Calculated properties

BiNiTaO6 in P42nm | r2SCAN+U | electron density-of-states effective mass 2.1 m_0 | effective conduction band density of states (300 K) 7.7e+19 per cm³ | energy distance to the next-lowest conduction band with the same spin orientation 0.00 eV | hole effective mass 7.7 m_0 | hole density-of-states effective mass 8.4 m_0 | effective valence band density of states (300 K) 6.1e+20 per cm³